First-principles data

With LDA, we obtain for a neutral Mo vacancy (next to 3 S and 3 Se) in WMo2S3Se3 (space group P3m1) (36-atom cell) (remark: doubtful: the moment doesn't fit the electron count, so bands are partly filled on this k-mesh) a net spin moment of the cell of 0.738 μB and a largest spin moment on one atom of 0.113 μB.
With GFN1-xTB (tight binding), we obtain for a neutral Si vacancy defect (site 1 of 7) in GeSi15 (space group R3, no. 146) (32 atoms per supercell) a density of states within about 0.4 eV of the Fermi level of 0.360 states/eV per atom.
With vdW-DF2, we obtain for the (100) face of MnNi3 (space group I4/mmm, no. 139) (7.0 Å thick layer) (remark: not the ground state) a work function of 4.35 eV.
With HISS, we obtain for a neutral Zn antisite on the Hg site in Cd2HgZnS4 (space group I-4, no. 82) (32 atoms per supercell) a theoretical widest gap near the Fermi level of 2.398 eV and a theoretical gap between filled and empty levels of 2.398 eV.